First-principles data

compound; symmetry; theory; G [GPa]; Young's modulus (Y) [GPa]
Ge7Te8; Fm-3m; r2SCAN+rVV10; 28; 71
HfTaTe; P4/nmm; r2SCAN+rVV10; 42; 103
La2NpO4S; P4/mmm; r2SCAN+U; 28; 78
ZrAsTe; P4/nmm; r2SCAN+D4; 27; 67